{"formula": "ordered Si0.125Ge0.875", "sg": "P-43m, #215", "xc": "DFT-PBE", "V/N [A^3/atom]": 23.3}
{"formula": "ordered Ta0.75Nb0.25C", "sg": "Pmm2, #25", "xc": "DFT-PBE", "V/N [A^3/atom]": 11.6}